Relaxed structures from a DFT study of interstitial O near the interface of amorphous Al2O3 on amorphous InGaZnO4

They can include metastable forms and reference structures, such as a clean host or a free molecule. Learned potentials proposed many of the starting structures, and made any amorphous part.

A periodic cell (Al104Ga40In40O317Zn40, charge -2), relaxed in HSE06:
541
Lattice="11 11 0 -11 11 0 0 0 25.6374" pbc="T T T"
Ga -2.627 3.733 0.206
O 0.288 10.019 0.182
O -1.075 15.634 0.22
O -3.416 9.447 0.255
O 7.513 9.452 0.252
In 2.555 14.987 0.311
O 5.532 7.224 0.373
In 2.617 3.969 0.503
Ga -2.7 14.71 0.54
O -0.062 21.159 0.538
O -5.256 7.139 0.576
Zn 3.568 11.617 0.621
Zn 6.853 11.22 0.653
Zn -7.456 11.584 0.665
Zn -4.207 11.091 0.819
O -1.979 5.322 1.049
In -7.351 7.499 1.039
In -1.549 9.169 1.038
Ga 5.703 16.261 1.023
Ga -5.225 16.356 0.955
O 1.454 18.683 0.979
In -0.037 6.196 1.129
In 3.544 7.526 1.075
O 1.391 7.79 1.107
O -5.166 14.23 1.122
O 5.881 14.233 1.141
In -1.678 20.055 1.118
O -3.373 16.267 1.23
O 3.853 16.362 1.224
In -0.057 17.182 1.226
O 3.884 5.41 1.27
Zn -0.09 14.103 1.426
O 3.301 9.913 1.527
O -1.951 2.689 1.596
O -7.676 9.814 1.56
O 0.379 12.122 1.617
O 3.125 13.279 1.582
Zn 1.42 20.56 1.575
Zn -0.053 3.01 1.656
O -7.861 13.241 1.668
Zn 1.436 9.772 1.799
O -1.919 13.625 1.839
O 0.511 1.173 1.904
O 1.014 15.553 2.115
O 0.913 4.569 2.215
O 5.762 11.319 2.305
O -2.29 10.686 2.422
O -5.294 11.342 2.429
O -1.393 7.607 2.492
Ga 5.762 13.135 2.544
O -1.425 18.404 2.549
O 8.76 10.571 2.577
Ga -5.344 13.197 2.557
O -4.624 5.584 2.825
Zn -2.567 5.79 2.866
Ga -0.736 11.524 2.931
Ga 10.395 11.292 3.03
Zn -2.877 16.848 3.021
O -6.715 7.71 3.051
O 4.177 7.859 3.069
O -4.888 16.86 3.133
O 0.294 9.863 3.412
In 4.218 9.98 3.414
Ga -8.266 13.034 3.43
Ga 2.808 13.08 3.352
O 0.382 20.677 3.43
Zn -2.185 2.836 3.5
In -6.808 9.909 3.47
O 1.043 17.743 3.65
O 0.973 6.802 3.727
Zn -2.258 13.935 3.68
O -3.984 13.145 3.849
O 7.098 13.082 3.826
Ga -0.326 8.095 3.922
O 4.569 13.706 3.866
O -6.506 13.757 3.911
Zn 4.984 15.706 3.929
Ga 1.384 15.901 3.913
Ga -0.307 18.966 3.948
Ga 1.28 4.954 4.006
Zn -6.132 15.765 4.049
In -3.71 10.979 4.136
O 2.837 11.419 4.09
O -1.744 4.548 4.236
In 7.376 10.942 4.183
O -8.144 11.389 4.191
Zn 2.852 18.153 4.231
Zn 2.789 7.229 4.252
In -5.003 7.36 4.261
O 1.624 14.047 4.326
O -1.851 15.681 4.284
O 1.6 3.074 4.39
In 5.896 7.469 4.442
O -5.031 9.416 4.403
O -0.935 1.435 4.487
O 5.917 9.522 4.487
O -0.93 12.518 4.483
O 3.213 16.224 4.548
O 3.098 5.296 4.639
O -3.133 6.944 4.991
Zn -9.472 10.161 4.977
Zn 1.505 10.27 4.967
O -8.064 8.846 5.116
O 2.853 8.915 5.167
O -3.209 18.032 5.193
O -2.34 10.12 5.485
Ga 5.706 13.447 5.473
Ga -5.35 13.458 5.487
O 6.137 15.261 5.507
Zn 0.067 2.977 5.648
O 8.696 10.078 5.585
O -4.923 15.265 5.628
O -0.434 8.204 5.73
Zn 0.124 13.99 5.658
O -0.384 19.122 5.743
O 0.853 15.938 5.843
O 0.76 4.946 5.913
In -2.79 5.048 5.921
O -4.476 11.929 5.958
O 6.617 11.966 5.999
In -2.853 16.117 6.013
O -5.95 6.883 6.116
O 4.943 6.915 6.228
In 2.787 15.063 6.339
In 2.718 4.064 6.386
In -1.278 11.573 6.449
In -2.413 8.276 6.542
In 9.753 11.563 6.482
O -6.911 13.349 6.6
O 4.14 13.357 6.572
Zn 0.217 6.613 6.688
O -10.196 10.745 6.714
O 0.763 10.79 6.713
Zn 0.267 17.547 6.709
In -2.329 19.276 6.681
In -7.149 8.328 6.918
O -1.294 2.617 7.042
In 3.733 8.365 6.963
O -1.269 13.626 7.04
Zn -8.296 11.954 7.068
Zn 2.737 11.976 7.086
O 1.442 2.546 7.181
O 1.49 13.567 7.162
O -6.876 10.417 7.294
O 4.133 10.449 7.314
Zn -5.392 5.423 7.357
O -1.667 6.366 7.35
Zn -5.447 16.423 7.41
O -1.583 17.329 7.429
O 1.651 7.745 7.639
O 1.723 18.712 7.609
In -4.664 10.863 7.676
In 6.349 10.852 7.686
O -3.593 4.454 7.755
O -3.973 8.86 7.819
O -3.589 15.474 7.848
O 7.059 8.876 7.909
Ga 0.764 9.372 7.912
Ga 0.808 20.321 7.906
O 3.915 4.513 8.03
O 3.964 15.527 7.993
O -2.586 11.457 8.137
O 8.428 11.449 8.166
In -2.93 13.584 8.506
In 8.057 13.576 8.479
Ga -6.626 13.733 8.545
Ga 4.393 13.751 8.545
O -0.884 20.062 8.642
O -0.907 9.108 8.676
O -4.943 12.918 8.663
O 6.059 12.919 8.678
In 0.215 3.037 8.809
In 0.235 14.031 8.79
Zn -2.481 5.537 8.984
O -6.828 8.356 9.022
Zn -2.419 16.514 9.05
O 4.131 8.388 9.059
O -7.706 12.186 9.118
O 3.295 12.224 9.115
Ga -7.147 10.254 9.183
Ga 3.851 10.287 9.203
O -5.1 6.134 9.26
O 5.848 6.152 9.292
O 1.932 9.826 9.345
O -9.057 9.789 9.354
O -0.068 1.131 9.606
O -1.604 3.806 9.617
Zn 2.219 7.666 9.61
In -4.736 8.164 9.639
O -0.068 12.135 9.584
O -1.557 14.789 9.646
Zn 2.242 18.616 9.575
In 6.227 8.167 9.672
O -5.338 10.413 9.797
O 5.641 10.433 9.83
O 1.658 3.908 10.003
In -1.657 10.929 9.965
In 9.342 10.925 9.979
O 1.655 14.898 10.014
Ga -1.03 18.906 10.147
O -2.692 7.066 10.223
Ga -1.041 7.926 10.153
Zn -9.362 11.531 10.161
Zn 1.632 11.556 10.156
O -2.681 18.053 10.247
Ga 4.657 5.302 10.38
O 0.465 6.959 10.412
O -6.499 14.442 10.372
O 4.503 14.457 10.367
Ga 4.688 16.312 10.355
O 0.478 17.938 10.4
Zn -4.884 12.278 10.558
Zn 6.107 12.283 10.577
O -2.925 12.501 10.598
O 8.064 12.486 10.615
O 3.179 6.453 10.784
O 3.211 17.446 10.761
Ga 2.851 3.024 11.178
Ga 2.856 14.027 11.19
O -1.265 9.39 11.32
O -1.255 20.38 11.309
In 1.225 5.361 11.584
In 1.185 16.331 11.599
In -1.818 2.837 11.697
O -8.83 12.428 11.744
O 2.189 12.415 11.74
In -1.787 13.832 11.727
O -5.116 8.495 11.937
O -7.631 9.373 11.872
O 3.365 9.36 11.903
O -5.555 5.94 12.015
O 5.42 5.937 12.036
Zn -3.461 6.258 11.962
Ga -6.784 7.529 11.982
Ga 4.207 7.523 12.012
O 5.876 8.492 11.96
Zn -3.474 17.254 11.971
O -0.061 3.712 12.162
O -5.757 12.229 12.249
O 5.25 12.237 12.278
O -0.047 14.695 12.256
O -2.862 4.511 12.407
Zn -6.006 10.34 12.393
Zn 4.989 10.344 12.413
O -2.89 15.498 12.389
O 2.846 4.272 12.498
O 2.845 15.279 12.505
O -0.844 1.157 12.849
O -0.85 12.1 12.822
Ga 0.98 1.301 13.132
Ga -1.199 8.92 13.106
Ga 0.974 12.249 13.106
Ga -1.212 19.917 13.103
O -2.704 7.75 13.197
O -2.714 18.746 13.206
O 0.55 8.25 13.446
Ga -8.715 9.123 13.362
Ga 2.285 9.104 13.394
Zn 4.363 15.905 13.431
O 0.547 19.28 13.439
Zn 4.339 4.906 13.46
O 3.28 18.354 13.522
O 3.274 7.33 13.554
O 0.592 16.613 13.642
O 0.609 5.58 13.657
Ga -4.314 8.431 13.748
Ga -5.069 13.041 13.708
Ga 5.942 13.049 13.736
Ga 6.682 8.431 13.775
O -3.22 13.171 13.799
O 7.793 13.193 13.833
Al 0.008 3.977 13.906
O 1.534 10.735 13.988
O -9.463 10.766 13.966
O -5.127 14.844 14.028
O 5.889 14.857 14.028
Al 0.082 14.987 14.04
Al -3.218 4.056 14.073
O -4.752 10.18 14.06
O 6.252 10.183 14.08
Al -3.231 15.041 14.057
O 1.074 13.557 14.337
O 1.051 2.644 14.364
O -1.483 9.922 14.594
O 9.486 9.921 14.585
Al 0.671 6.944 14.669
Al 0.654 17.971 14.66
O -1.499 3.855 14.849
In -1.693 12.056 14.801
In 9.305 12.051 14.817
O -1.532 14.802 14.826
O -3.508 5.57 15.036
O -3.516 16.557 15.036
O -7.898 9.218 15.126
O -5.235 7.598 15.206
O 5.752 7.584 15.225
O 3.106 9.199 15.154
Al -7.341 7.493 15.332
O 4.151 5.678 15.395
Al 3.659 7.484 15.374
O -5.686 12.435 15.384
O 5.342 12.445 15.415
O 4.152 16.687 15.353
O -0.782 7.202 15.61
O -0.799 18.22 15.607
Al -9.054 10.421 15.711
Al 1.96 10.408 15.744
Al -4.811 10.916 15.664
Al 6.204 10.916 15.689
O 1.991 17.755 15.737
Al -5.143 5.652 15.824
O 1.991 6.733 15.766
Al -5.145 16.643 15.836
O 3.08 3.398 15.909
O 3.107 14.393 15.873
Al -1.137 8.944 16.034
Al -1.178 19.957 16.044
Al 1.398 2.527 16.141
Al -2.348 6.464 16.079
Al 1.435 13.515 16.099
O 0.695 15.258 16.124
Al 2.477 16.039 16.097
Al -2.361 17.471 16.068
Al 2.506 5.053 16.192
O -3.171 11.278 16.216
O 7.849 11.268 16.243
O -8.776 11.996 16.343
O 2.266 11.991 16.348
O -0.457 1.87 16.407
O 0.728 4.254 16.45
O -2.775 8.235 16.364
O 8.188 8.227 16.359
O 0.468 9.631 16.448
O -0.438 12.864 16.427
O 0.446 20.65 16.401
Al -6.403 13.723 16.453
Al 4.61 13.734 16.474
Al -1.145 14.557 16.649
Al -1.137 3.554 16.698
O -5.464 9.733 16.778
O 5.536 9.733 16.782
O -5.231 15.054 16.794
O 5.775 15.077 16.798
Al -4.464 8.208 16.907
Al 6.505 8.197 16.932
O -2.059 5.1 17.194
O -2.894 13.755 17.189
O 8.098 13.751 17.232
O -2.061 16.106 17.179
O -4.307 6.382 17.337
O -7.021 7.651 17.274
O 4.009 7.659 17.343
O -4.315 17.356 17.359
Al -3.676 4.261 17.628
Al -3.678 15.255 17.609
O -8.291 10.129 17.679
O 2.727 10.134 17.702
Al -6.807 9.299 17.828
Al -3.09 12.117 17.772
Al 7.919 12.105 17.803
Al 4.224 9.323 17.884
O -6.725 12.865 17.941
O 2.555 16.213 17.861
O 2.631 5.231 17.955
O 4.296 12.9 17.98
O 1.551 13.58 18.08
Al 0.972 20.545 18.115
O 1.529 2.51 18.164
Al 1.014 9.551 18.177
Al -8.388 12.004 18.191
Al 2.639 12.033 18.193
Al 2.771 17.87 18.338
Al 1.142 4.309 18.522
Al 2.851 6.881 18.471
O -0.688 14.487 18.493
O -0.717 3.451 18.559
O 1.433 7.897 18.608
O -4.506 11.502 18.644
Al 1.173 15.309 18.616
O 1.391 18.909 18.557
O -0.795 20.044 18.597
O -4.213 8.481 18.679
O 6.753 8.474 18.7
O -0.747 9.079 18.672
O 6.497 11.498 18.654
O -1.652 11.798 18.736
Al -0.096 12.798 18.666
Al -0.103 1.769 18.781
O 0.889 11.236 18.844
O 9.345 11.773 18.79
O 0.104 16.719 18.831
O 0.107 5.717 18.876
O -10.143 11.155 18.898
Al -3.753 6.775 19.107
Al -3.793 17.785 19.128
Al -1.533 16.013 19.211
O -3.485 4.706 19.323
Al -1.527 5.009 19.258
O -2.032 6.803 19.329
Al -0.278 7.399 19.287
O -3.488 15.605 19.321
O -2.063 17.782 19.329
Al -0.295 18.388 19.27
Al -5.922 12.41 19.47
Al 5.122 12.423 19.511
O -6.415 9.298 19.587
O 4.589 9.441 19.614
Al -1.504 10.313 19.682
Al 9.523 10.256 19.693
Al -4.598 9.919 19.773
Al 6.379 9.909 19.832
O -7.657 11.77 19.904
O 3.369 11.799 19.939
O 3.523 17.74 19.934
O 3.547 6.723 20.098
O 1.833 4.25 20.335
O 6.003 6.282 20.314
O -5.006 6.36 20.285
O 1.902 15.293 20.314
O -5.093 13.717 20.423
O 6.005 13.815 20.382
O 8.027 10.095 20.502
O -3.002 10.182 20.495
O 0.468 12.977 20.478
O 0.415 1.836 20.564
Al -6.08 7.74 20.698
O 1.916 9.719 20.745
Al 0.958 11.252 20.732
Al -4.856 15.51 20.703
Al 6.193 15.622 20.745
O -8.951 9.676 20.824
Al -10.031 11.119 20.798
O -5.455 11.25 20.874
O -1.199 4.672 20.99
O 0.098 7.442 21.008
Al -7.239 10.331 21.013
Al 3.642 10.257 20.961
O 5.736 11.374 20.951
O -1.191 15.7 20.962
Al 3.013 16.473 21.038
O 0.148 18.394 20.978
Al 2.933 5.42 21.097
Al 4.968 7.508 21.139
O -0.597 10.486 21.128
O -0.553 21.27 21.155
O -4.711 8.72 21.4
Al 1.281 3.009 21.466
O 6.264 8.745 21.456
Al 1.331 14.083 21.5
O 4.433 15.544 21.58
O 4.342 4.478 21.669
Al 6.657 12.737 21.694
Al 1.677 19.139 21.744
Al 0.091 5.77 21.843
Al 1.605 8.183 21.752
Al -4.479 12.541 21.784
Al 0.147 16.757 21.849
O -7.258 8.398 21.936
O 3.576 8.516 21.952
Al -3.389 9.619 22.125
Al 7.673 9.559 22.135
O -2.828 13.171 22.051
Al -2.245 14.918 22.122
O 1.982 17.371 22.14
O 1.867 6.33 22.171
O 8.3 13.29 22.224
O -3.819 15.778 22.176
O -3.764 4.795 22.258
Al -2.107 4.092 22.404
O -8.374 13.34 22.442
O 2.754 13.459 22.42
O 1.051 11.465 22.527
O -9.953 11.246 22.604
O 0.521 4.016 22.664
O 3.883 10.961 22.712
O 0.71 15.184 22.667
O -7.131 10.922 22.836
Al 4.206 14.335 22.844
O 5.068 6.762 22.916
Al -0.383 10.307 22.895
Al -6.919 14.22 22.89
O -1.922 9.133 23.009
O -4.024 11.065 23
O -1.911 19.978 23.034
Al -0.335 21.08 22.973
O -1.115 6.024 23.106
O 7.192 11.079 23.087
O -5.448 13.268 23.102
O 5.643 13.29 23.067
O 0.752 8.888 23.26
Al 2.515 11.905 23.258
O -0.909 17.013 23.261
O 0.81 19.605 23.347
O -5.809 6.478 23.354
Al -8.557 11.801 23.381
Al -6.695 7.92 23.524
Al -4.56 16.772 23.475
Al 4.127 8.132 23.58
Al 5.413 10.979 23.616
Al -4.314 5.748 23.652
Al 8.506 12.333 23.746
O -1.538 14.452 23.662
Al -1.649 7.517 23.753
Al -5.623 10.868 23.779
Al -2.249 12.833 23.763
Al -1.729 18.398 23.867
O 5.417 9.245 24.143
O 9.977 11.444 24.126
O -3.489 18.102 24.094
O -1.679 3.683 24.166
O -3.339 7.156 24.178
O -5.562 9.133 24.239
O -0.967 11.638 24.163
Al 0.089 3.97 24.34
Al -0.095 15.392 24.295
O -7.114 14.242 24.643
O 4.142 14.505 24.596
O 2.842 8.095 24.731
O -4.887 15.628 24.735
Al 1.282 18.477 24.747
O 3.039 18.801 24.678
O 2.171 11.649 24.918
O -4.285 4.585 25.037
Al 1.054 8.478 25.003
O -8.935 11.531 25.047
Al 5.771 13.677 24.989
Al -5.271 13.774 24.962
O 1.181 16.626 25.006
Al 6.553 8.254 25.092
O 7.532 12.935 25.124
O -3.401 13.26 25.084
O 1.032 5.138 25.247
O -0.705 7.738 25.241
Al -4.379 8.193 25.167
O 5.22 11.852 25.172
O 0.758 13.863 25.217
O -5.698 11.806 25.294
O 0.473 2.593 25.363
Al 0.484 11.941 25.413
O -0.874 18.623 25.387
Al 0.359 0.8 25.599
